Crystal & Symmetry & System & Functional & Lowest optical phonon frequency at Γ (imaginary shown as negative) [1/cm] \\
\hline
AuCu I & - & +1% biaxial strain parallel to (001) & EAM (force field) & 144.6 \\
Cu2CdSiSe4 & I-4 & - & PET-MAD-S 1.6 (machine-learned potential) & 47.79 \\